Simulation summary

Task: estimate the a learned potential (on structures that it relaxed and DFT didn't) result for ilmenite-type MgSnO₃ (ion: O, by: vacancy, directions: 1).
Answer: migration barrier for O by vacancies along the easiest path, by a learned potential 1.21 eV

Q: What does a learned potential (on structures that it relaxed and DFT didn't) give for NaCu3O2 (Ibam) (ion: O, by: vacancy, directions: 1) (remark: here with no correction for the supercell's size)?
A: The migration barrier for O by vacancies along the easiest path, by a learned potential is 1.54 eV.

Task: estimate the a learned potential (on structures that it relaxed and DFT didn't) result for Mg3FeO4 (C2/m) (ion: O, by: vacancy, directions: 1).
Answer: migration barrier for O by vacancies along the easiest path, by a learned potential 2.40 eV

Task: estimate the a learned potential (on structures that it relaxed and DFT didn't) result for BaMgO2 (P3121) (ion: O, by: vacancy, directions: 1).
Answer: migration barrier for O by vacancies along the easiest path, by a learned potential 1.07 eV

Task: estimate the a learned potential (on structures that it relaxed and DFT didn't) result for Al₂SeO₆ (Pnnm) (ion: O, by: vacancy, directions: 1).
Answer: migration barrier for O by vacancies along the easiest path, by a learned potential 1.73 eV

Q: What does a learned potential (on structures that it relaxed and DFT didn't) give for HoTiO3Cl (C2/m) (ion: O, by: vacancy, directions: 1)?
A: The migration barrier for O by vacancies along the easiest path, by a learned potential is 0.41 eV.